CoIn2, (101) film, about 8 Å thick, with Ir for the outermost Co | HSE06 hybrid DFT | net magnetic moment: 0.32 μB per atom
Mn3Sb (manganese antimonide), (111)-cut slab, about 9 Å thick, with Rh for the outermost Mn | DFT-LDA | net magnetic moment: 0.84 μB per atom
FeBi2SnO6 in P21/c | HSE06 hybrid DFT | net magnetic moment: 0.40 μB per atom
Fe4Pt3Ni in P4/mmm, (110) surface, 9.4 Å film | HSE06 hybrid DFT | net magnetic moment: 1.89 μB per atom
intermetallic Pt3PdNi4(110) in No. 99, 9.5 Å film | optB88-vdW | net magnetic moment: 0.51 μB per atom
CaMn2NP, (100)-cut slab, about 7 Å thick (on the ordered crystal's own axes) | HSE12s | net magnetic moment: 1.38 μB per atom
CoNiInSb (cobalt nickel indium antimonide) in No. 4, (100) slab, 4.9 Å film | HSE12s | net magnetic moment: 0.76 μB per atom
Fe3Ga2 in R-3m, (10-11) surface, 6.7 Å film | HSE12 | net magnetic moment: 1.73 μB per atom
CrGaSe3 (chromium gallium selenide) in No. 36 | r2SCAN meta-GGA | net magnetic moment: 0.60 μB per atom
intermetallic Ti2VSn(110) in No. 123, 4.7 Å film | DFT-LDA | net magnetic moment: 0.53 μB per atom
AgCuAsO4 in No. 82 | HSE06 hybrid DFT (remark: doubtful: it relaxed to a cell whose proportions differ from the given one's by over 8%) | net magnetic moment: 0.14 μB per atom
Ru2Co2CuAl5 in P4/mmm, (101) surface, 11.6 Å film | HSE06 hybrid DFT | net magnetic moment: 0.20 μB per atom